With r2SCAN meta-GGA, we obtain for In4AuSbAs4 (space group Imm2) (remark: doubtful) an energy of mixing from In4AuSb5 and In4AuAs5 in the Imm2 structure of -20.64 meV/atom. With DFT-LDA, we obtain for AuIn4Sb4As (space group #44) (remark: doubtful: it includes the strain energy of another functional's geometry) an energy of mixing from In4AuSb5 and In4AuAs5 in the Imm2 structure of 15.62 meV/atom.